Computed values

Q: What does LDA give for neutral antisite arsenic on the zinc sublattice (As_Zn) in rhombohedral ZnSiPAs (R3m, No. 160) (supercell of 28 atoms)?
A: The mean outward shift of the defect site's first shell of neighbours is 0.111 Å and the largest shift of a host atom is 0.248 Å.

Q: What does LDA give for neutral antisite indium on the scandium sublattice (In_Sc) in cubic ordered Sc₀.₇₅In₀.₂₅N (Pm3̄m, No. 221) (supercell of 32 atoms)?
A: The mean outward shift of the defect site's first shell of neighbours is 0.055 Å and the largest shift of a host atom is 0.085 Å.

Q: What does PBE give for a neutral vacant nitrogen site (Va_N) (next to 4 Nb, 1 Ti and 1 Zr) in tetragonal ZrTiNbN₃ (I4mm, No. 107) (biaxially strained by -1% in the (001) plane, cell of 30 atoms)?
A: The mean outward shift of the defect site's first shell of neighbours is -0.062 Å and the largest shift of a host atom is 0.100 Å.

Task: estimate the LDA result for neutral antisite arsenic on the antimony sublattice (As_Sb) (site 1 of 2) in trigonal Ga₃AsSb₂ (P3m1, No. 156) (+3% biaxial strain in the (0001) plane (cubic {111}), 24-atom supercell).
Answer: mean outward shift of the defect site's first shell of neighbours -0.120 Å and largest shift of a host atom 0.153 Å